DFT results

| Crystal | Space group | Theory | Remark | Formation energy [eV per atom] |
|---|---|---|---|---|
| cubic Pt$_3$Au | Pm$\bar{3}$m | DFT-PBEsol | doubtful: it includes the strain energy of another functional's geometry | 0.08 |